DFT results

transition-state theory on rev-vdW-DF2//r2SCAN+rVV10 gives the reaction MoO2Cl2 → MoO2Cl* + Cl* at a full inhibitor layer of butanethiol (bound by BuSH + F* → C4H9S* + HF; 4.2 per nm²) on amorphous HfO₂ slab terminated by 6.7 F per nm² (A = 1.19 nm², P = 10 Pa) (remark: not checked against measurements; from a constrained structure, not a true saddle; one patch of a glass that a learned potential made; the slab has a lower form; with estimated vibrations) a log10 k_fwd (k_fwd in s⁻¹, adsorbed reactant) at 400 °C of 2.8.